Within r2SCAN+rVV10, Pca2₁ ZrO₂:N (3.12% anion-site substitution, 1.56% of O sites vacant for charge compensation) (clamped to the polar phase's (111) plane at 0% biaxial strain, in its own lowest orientation, Zr32O61N2 cell) is found to have an effective coordination number of Zr of 6.7, a mean bond length of Zr of 2.147 Å, an effective coordination number of O of 3.4, a mean bond length of O of 2.146 Å, an effective coordination number of N of 3.8 and a mean bond length of N of 2.138 Å.